Simulation summary

When Sc4AsS2 (space group Cmcm) is calculated with r2SCAN, for its lowest face, the surface energy is 0.90 J/m² and the work function is 3.14 eV.

We ran r2SCAN+rVV10 on Hg3CdSe4 (space group Pmn21) and found that its shear modulus is 12 GPa and its Young's modulus is 35 GPa.

When In3S4 (space group R-3m, rhombohedral) is calculated with r2SCAN+rVV10, the density is 5.05 g/cm³, the energy above competing phases is 44 meV/atom, the cohesive energy is 3.60 eV/atom and the states at Fermi level is 0.13 per eV per atom.

We ran r2SCAN meta-GGA on Sc5O7 (space group C2/m) and found that its bulk modulus is 193 GPa.

When cubic Mg3As2 (space group Ia-3, cubic) is calculated with G0W0 with spin-orbit coupling, the theoretical band gap is 2.46 eV. In the lab, it shows a band gap of 2.6 eV (cubic).

We ran an estimate of Ce³⁺'s light (r2SCAN+U ΔSCF and a learned potential's force constants, scaled to measurement) on NaGdI4 (space group P2/c, monoclinic) and found that its estimated energy of Ce³⁺'s 5d-4f emission is 3.05 eV.

We ran r2SCAN meta-GGA on Y2Co2In (space group Immm, orthorhombic) and found that its density is 6.62 g/cm³, its energy above competing phases is 98 meV/atom, its cohesive energy is 4.27 eV/atom and its states at Fermi level is 0.77 per eV per atom.

When NdFe2Si2 (space group I4/mmm, tetragonal) is calculated with r2SCAN meta-GGA, the shear modulus is 70 GPa and the Young's modulus is 177 GPa.